First-principles data

Formula  Case  Theory  Remark  Result
SiH2Cl2 adsorbed on Si-terminated CoSi2(111) precovered with 2.7 Me-amd per nm²  1.49 nm² cell, Me-amd: N,N'-dimethylacetamidinate  rev-vdW-DF2  this method missed its lab check on clean surfaces; the layer has a lower arrangement that the search missed  Ead (negative = bound) -0.76 eV
PH₃ adsorbed on a chlorinated α-Al₂O₃(0001) surface with 5.1 Cl per nm² in terminal sites and 5.1 OH per nm² in bridging sites  intact molecule, surface coverage 0.73 nm^-2  HSE06-D3//r2SCAN+rVV10  not checked against measurements  energy of adsorption, negative when adsorption is favorable -0.51 eV
HI on I/Mo(110) at an I precoverage of 5.3 atoms/nm²  surface cell area 1.12 nm²  optB88-vdW//rev-vdW-DF2  the same calculation in rev-vdW-DF2 missed its lab check on clean surfaces  Ead (negative = bound) -0.53 eV
Si₃H₈* on Si-terminated NbSi₂(101̄2) precovered with 13.7 Si*/nm²  surface cell area 1.53 nm²  optB88-vdW//rev-vdW-DF2  the same calculation in rev-vdW-DF2 missed its lab check on clean surfaces; the layer has a lower arrangement that the search missed  Ead (negative = bound) -0.71 eV
WO2Cl2 adsorbed on Si-terminated tetragonal WSi2(112) precovered with 12.9 O per nm²  1.24 nm² cell  optB88-vdW//rev-vdW-DF2  the same calculation in rev-vdW-DF2 missed its lab check on clean surfaces; the surface itself rearranges; an adsorbed state may be short-lived; it may split as it lands; may include a further rebuilding of the surface  Ead (negative = bound) -1.25 eV
O3 adsorbed on Ru(10-15) precovered with 1.8 acac per nm²  1.69 nm² cell, acac: acetylacetonate  optB88-vdW//rev-vdW-DF2  the same calculation in rev-vdW-DF2 missed its lab check on clean surfaces; the program warned about an electronic state; includes a transfer of charge that depends on the cell, and is probably overstated; an adsorbed state may be short-lived; only a state on top of the layer, and a chemisorbed one may have been missed; it may split as it lands  Ead (negative = bound) -0.83 eV
Zr(NEtMe)4 adsorbed on fluorinated rutile SnO2(110), with 4.7 terminal F and 4.7 bridging F per nm²  intact molecule, surface coverage 0.58 nm^-2  r2SCAN+rVV10  not checked against measurements; a lower structure may have been missed; depends on the slab's thickness; at best metastable, as a reacted form is lower in r2SCAN+rVV10  energy of adsorption, negative when adsorption is favorable -3.02 eV
RuH2(PF3)4 adsorbed on Al/Ru-terminated RuAl(110)  -  optB88-vdW//rev-vdW-DF2  the same calculation in rev-vdW-DF2 missed its lab check; a pose with a barely broken bond is lower; some starts fell apart, so it may be short-lived  Ead (negative = bound) -1.32 eV; ΔE_form (ref. Ru(s), HF(g), PH₃(g), H₂(g)) -9.58 eV
CF₂ adsorbed on Ge(111)-(1×1)-H with monolayer H termination of the top Ge atoms  intact molecule, surface coverage 0.80 nm^-2  rev-vdW-DF2//r2SCAN+rVV10  not checked against measurements; at best metastable, as a reacted form is lower in r2SCAN+rVV10  energy of adsorption, negative when adsorption is favorable -0.31 eV
CoCl₂* on Co/Si-terminated CoSi(100) precovered with 8.5 Cl*/nm²  surface cell area 1.17 nm²  rev-vdW-DF2  this method missed its lab check on clean surfaces; the surface itself rearranges; the layer rearranges into a higher form than its reference, and a lower one may exist; an adsorbed state may be short-lived  Ead (negative = bound) -0.89 eV; change in adsorbate binding energy from the clean surface (positive = weakened, negative = strengthened) 3.08 eV
(CH₃)₂NNH₂(ad) on an Ir(111) slab preloaded with 3.1 acac ligands per nm²  1.61 nm² cell, acac: acetylacetonate  RPBE//rev-vdW-DF2  the same calculation in rev-vdW-DF2 missed its lab check on clean surfaces; the layer has a lower arrangement that the search missed; the search may have missed a lower arrangement of the layer  Ead (negative = bound) 0.22 eV
HCl adsorbed on Si-terminated TaSi2(10-12) precovered with 9.2 Cl per nm²  1.53 nm² cell  r2SCAN+rVV10//rev-vdW-DF2  the same calculation in rev-vdW-DF2 missed its lab check on clean surfaces; the surface itself rearranges; the layer has a lower arrangement that the search missed; may include a further rebuilding of the surface; the layer is metastable  Ead (negative = bound) -0.22 eV; change in adsorbate binding energy from the clean surface (positive = weakened, negative = strengthened) 0.02 eV